O vacancy near the interface of a-HfO2 on ML WS2, 2.2 Å into the amorphous HfO2 from interface 2, at a site bonded to 3 Hf
functional: TASK
remark: one site in one model; shallow levels aren't counted; a lower structure may be missing
stable charge state q for all Fermi levels in the gap of the WS2 monolayer: 2 e